DFT results

the transformation of surface-bound Ta(CH3O)2(NH2) into surface-bound Ta(CH3OH)(CH3O)(NH) on the nitrogen-terminated (10-11) face of epsilon-TaN was studied in rev-vdW-DF2, where its transition-state N–H bond length for the bond being broken equals 1.39 Å, its oxygen-hydrogen distance in the activated complex (bond being formed) equals 1.17 Å, its magnitude of the TS imaginary frequency with the slab atoms held fixed equals 920 cm-1, its q_Bader(ads) at the TS equals 0.02 e and its ZPVE correction to the forward barrier height equals -0.14 eV.
the reaction NH3* + Br* → NH2* + HBr* on Mo(321) precovered with 6.3 Br per nm² (1.11 nm² cell) was studied in rev-vdW-DF2, where its transition-state N–H bond length for the bond being broken equals 2.09 Å, its hydrogen-bromine distance in the activated complex (bond being formed) equals 1.47 Å, its magnitude of the TS imaginary frequency with the slab atoms held fixed equals 26 cm-1, its q_Bader(ads) at the TS equals -0.50 e and its ZPVE correction to the forward barrier height equals -0.17 eV.